* gaseous CuCp(C2H4), name: (cyclopentadienyl)(ethylene)copper: ωB97M-V//ωB97X-D3(BJ) C 2p share of the orbital emptied by vertical ionization 79 %, Cu 3d share of the orbital emptied by vertical ionization 18 %, root-mean-square radius of the orbital emptied by vertical ionization 1.8 Å
* H atom transfer from adsorbed WO(OH)Cl2 to the Si-terminated (112) surface of tetragonal WSi2, leaving WO2Cl2*: rev-vdW-DF2 O-H distance in the transition state (breaking bond) 1.33 Å, magnitude of the transition state's imaginary frequency (rigid slab) 1376 cm-1, net Bader charge on the adsorbate in the transition state -1.81 e, zero-point correction to the forward barrier -0.18 eV
* gaseous Pt(OAc)⁻, singlet, rearranged, anion of: (acetato)platinum: ωB97M-V//ωB97X-D3(BJ) electronic energy of the triplet relative to the singlet 0.37 eV
* CH2CHI on the (111) surface of rhodium: detailed balance with unit sticking on RPBE//rev-vdW-DF2 (remark: the same calculation in rev-vdW-DF2 missed its lab check on binding energies; some starts fell apart, so it may be short-lived) log10 of the desorption rate constant in s⁻¹ (200 °C) 9.2, log10 of the desorption rate constant in s⁻¹ (300 °C) 10.6, log10 of the desorption rate constant in s⁻¹ (400 °C) 11.5
* indium gallium zinc oxide in P2/m, #10, F on the O site complexed with Li on the Zn site, Ga and Zn ordered in rows, charge +2, spin 1, on the O site with 3 In and 1 Zn at a mean 2.12 Å, about C1 symmetry, nucleus: O with 2 Ga at 1.86 to 2.11 Å and 2 Zn at 2.04 to 2.05 Å, 2.65 Å from the atom with the most spin: HSE net p spin on the atom (in its PAW sphere) 0.049 electrons
* gas-phase dissociation Zn(dmae)2 → Zn(dmae) + dmae, dmae: 2-dimethylaminoethoxo: ωB97M-V//ωB97X-D3(BJ) (remark: not checked against measurements) bond dissociation energy at 0 K 4.26 eV
* β-trisilicon tetranitride, Sb on the Si site, lowest-energy configuration for each charge state: r²SCAN (remark: not checked against measurements) lowest principal value of the elastic dipole (positive if it expands the crystal) (charge +1, Fermi level at the valence band top) 14.4 eV, middle principal value of the elastic dipole (positive if it expands the crystal) (charge +1, Fermi level at the valence band top) 16.4 eV, highest principal value of the elastic dipole (positive if it expands the crystal) (charge +1, Fermi level at the valence band top) 16.4 eV
* wurtzite GaN with Sc on 33.3% of the cation sites, with the dopants filling whole columns along c, stress-free, Ga32Sc16N48 cell, single domain: r²SCAN (remark: not checked against measurements) elastic constant C11 287 GPa, elastic constant C12 137 GPa, elastic constant C13 119 GPa, elastic constant C33 253 GPa, elastic constant C44 78 GPa
* Ta(110) with 3.3×10¹⁴ Cl/cm² on its terrace, etch step *TaCl3 + *Cl → TaCl4(g) (the Ta is an adatom, and takes Cl from the terrace), surface unit cell of 1.23 nm²: rev-vdW-DF2//r2SCAN+rVV10 (remark: not checked against measurements; a structure isn't fully relaxed; its electronic state is in doubt) activation barrier 0.88 eV, reverse barrier (from an intermediate) 0.04 eV
* the reaction Al(CH3)3* → Al(CH3)2* + CH3* on Al/Ni-terminated NiAl(110) precovered with 2.4 acac per nm², 1.64 nm² cell, acac: acetylacetonate: rev-vdW-DF2 (remark: this method missed its lab check on clean surfaces' barriers) activation barrier from the adsorbed reactant 0.23 eV, energy of the transition state relative to the gas-phase reactant -0.33 eV
* gaseous BF3, name: boron trifluoride: ωB97X-D3(BJ) zero-point energy 0.339 eV
* 4H-SiC in P63mc, B on C's site next to interstitial O, 4H polytype, charge +2, spin 1/2, on the quasi-cubic site of C, about Cs symmetry, nucleus: B with 1 O at 1.32 Å and 2 Si at 1.96 Å, part of the defect and with the most spin: PBEsol on HSE06 geometries isotropic ¹¹B hyperfine coupling a -3.56 MHz, axial ¹¹B hyperfine coupling b (A∥ = a + 2b) 20.4 MHz, quadrupole coupling eQVzz/h of ¹¹B 4.45 MHz, net spin on the atom (in its Voronoi cell) 0.227 electrons